Computed values

BaAg2SnS4 (I222), (001) surface, 12.5 Å film by WC -> ionization potential 5.04 eV
InGaS2 (P63mc, hexagonal), 2D slab, 3-layer stack by LDA (remark: doubtful) -> ionization potential 6.50 eV